Simulation summary

RhSi in No. 62, Ag at the Rh position, element-rich limits at μ$_i$ = μ$_i$(pure element) or where a vacancy formation energy reaches zero, other compounds neglected by optB86b-vdW on r²SCAN geometries (remark: not checked against measurements) => dissolution energy of Ag from bulk Ag (Rh-rich) 2.13 eV, dissolution energy of Ag from bulk Ag (Si-rich) 0.56 eV
Si-terminated bare CoSi$_2$(111) surface (outermost trilayer Si-Co-Si), surface Co atom (bonded to 7 Si, and to W of the adsorbate; 0.4 Å below the adsorbate-free surface's top heavy atom) beside intact adsorbed WCl5, surface coverage 0.91 nm⁻² by r²SCAN ΔSCF on r²SCAN+rVV10 geometries (remark: its lab check passed, but had no case like this; may be in another magnetic state; its calibration, in a metal, may not carry over; at best metastable, as a reacted form is lower) => Co 2p3/2 BE (vs. E$_F$, one-point calibration to experiment) 778.49 eV
bare ruthenium (0001) substrate, band of the C-O stretch of O bonded to C and Ru (one mode per cell) at the reacting site after the step CoCp(CO)2 → Co(C5H5)(CO)* + CO*, slab model with a cell area of 1.0 nm² by DFT-PBEsol (remark: such values missed their lab check in r2SCAN+rVV10; the product may have lower forms) => harmonic vibrational frequency 1451 cm-1
C$_2$SiTi$_3$ in No. 194, La at the Ti position, energetically preferred site among the inequivalent ones by PBEsol on r²SCAN geometries (remark: not checked against measurements) => heat of solution of lanthanum (references: bulk La and bulk Ti) 3.03 eV